The (212) surface of MgRh2IrSnGe (Pnma) was studied in r2SCAN meta-GGA, where its work function equals 4.64 eV.